Computed values

Within rev-vdW-DF2, an ordered monolayer of the carboxylic acid C13H10O2 (R-COOH → RCOO* + ½ H2, R = biphenyl-4-yl) on clean Mo(110) (4.09 × 10¹⁴ molecules/cm², 2 per cell) (remark: not checked against measurements; a carboxylate has bent over, and binds through its carbon too) is found to have a reaction energy per molecule relative to the uncoated surface and gas-phase molecules (negative = favorable) of -2.89 eV and an area-normalised energy of reaction between the uncoated substrate and the vapour (negative when exothermic) of -11.8 eV/nm².
interstitial F in a stack of orthorhombic Hf0.5Zr0.5O2 between TiN(111) electrodes with 5.6 more O per nm² (2.4 angstrom from the electrode's outer atomic plane at interface no. 1, 6.3×10¹³ per square centimetre) was studied in DFT (r2SCAN) (remark: one site in one model; the oxide holds a little charge at the Fermi level; only its sign was checked against measurements), where its electron injection barrier shift (positive = EWF increase) equals 0.15 eV.